{"formula": "Zn₂FeOCl₅", "sg": "Amm2, no. 38", "xc": "r2SCAN+U+rVV10", "net magnetic moment [μB/atom]": 0.00}
{"formula": "Cu₂MnSiSe₄", "sg": "Pmn2₁, no. 31", "xc": "DFT-r2SCAN", "net magnetic moment [μB/atom]": 0.00}
{"formula": "Be2PN3", "sg": "Cmc21", "xc": "DFT-HSE06", "net magnetic moment [μB/atom]": 0.00}
{"formula": "Tc₃Ge₃As₄", "sg": "R3̄m, no. 166", "xc": "r2SCAN+rVV10", "net magnetic moment [μB/atom]": 0.00}
{"formula": "Cs₃CuF₅", "sg": "C2/c, no. 15", "xc": "DFT-r2SCAN", "remark": "the magnetic order is undecided", "net magnetic moment [μB/atom]": 0.11}
{"formula": "delafossite copper aluminum oxide", "sg": "R3̄m, no. 166", "xc": "r2SCAN+rVV10", "net magnetic moment [μB/atom]": 0.00}
{"formula": "Pb₂OIBr", "sg": "Cmme, no. 67", "xc": "r2SCAN+rVV10", "net magnetic moment [μB/atom]": 0.00}
{"formula": "(H3O)Na2(HF)2(HF2)F2", "sg": "C2/m", "xc": "r2SCAN+rVV10", "net magnetic moment [μB/atom]": 0.00}